{"formula": "GdPtCrO6", "sg": "P-31c", "xc": "r²SCAN", "net moment [μB per atom]": 0.89}
{"formula": "La5S7", "sg": "C2/m", "xc": "r2SCAN+rVV10", "interband ε2 (3 eV)": 0.96, "interband ε2 (5 eV)": 8.0}